K2TaAsO6 (No. 225) by DFT-PBE → average volume per atom 11.8 Å^3/atom
MnBi2Se2Te2 (No. 166) by DFT (LDA) → average volume per atom 27.2 Å^3/atom
InGaSSe (R3m) by PET-OMat-S+D3(BJ) (machine-learned potential) → average volume per atom 25.3 Å^3/atom
ordered Hf0.25Zr0.25Ti0.5Si2 (No. 8) by MACE-MPA-0 (machine-learned potential) → average volume per atom 15.4 Å^3/atom
ordered Ga0.2Al0.8Sb (No. 44) by DFT-PBEsol → average volume per atom 29.0 Å^3/atom
Hf6Al2CN (C2/m) by DFT-PBEsol → average volume per atom 16.7 Å^3/atom
ordered PbS0.4Se0.4Te0.2 (No. 166) by MACE-MPA-0 (machine-learned potential) → average volume per atom 30.0 Å^3/atom
TiMoSi4 (F222) by DFT-PBEsol → average volume per atom 13.5 Å^3/atom